Simulation summary

Crystal	Space group	Method	Remark	Highest optical phonon frequency at Γ [1/cm]
Ba6NO3F2	C2/m	SevenNet-0 (machine-learned potential)	without LO-TO splitting	288
AlHf₄P	I422	DFT-PBEsol	without LO-TO splitting	362
Al₆FeGe₂	P6̄2m	DFT-PBEsol	without LO-TO splitting	329
CsLi2Sb	Pmmn	DFT-PBEsol	without LO-TO splitting	397
Cu₂AgSrSb₂	P3̄m1	PET-MAD-S 1.6 (machine-learned potential)	without LO-TO splitting	169
In₅ZnMg₄	P4/mmm	PET-OMat-S (machine-learned potential)	doubtful: it relaxed to a cell whose proportions differ from the given one's by over 8%; without LO-TO splitting	183
AlZnY₂	P4/mmm	SevenNet-l3i5 (machine-learned potential)	without LO-TO splitting	237
Hf₃C₂N	P3̄m1	DFT-PBEsol	without LO-TO splitting	658
FeSc₂C₂	C2/m	SevenNet-l3i5 (machine-learned potential)	without LO-TO splitting	676
Rh₂Mg₂Sr	P4/mbm	DFT-PBEsol	without LO-TO splitting	303
PdNiCu4	P4/mmm	DFT-PBEsol	without LO-TO splitting	274
MgZrAl	P-62m	PET-OMat-S (machine-learned potential)	without LO-TO splitting	334
Pt₂ScY	Fm3̄m	DFT-PBEsol	without LO-TO splitting	215
Cu₈Pt	I4/mmm	MEAM (force field)	without LO-TO splitting	207
NiCo₂W	I4̄m2	DFT-PBEsol	without LO-TO splitting	259
ZnAu₄Mg₃	P4/mmm	PET-OMAD-S (machine-learned potential)	without LO-TO splitting	268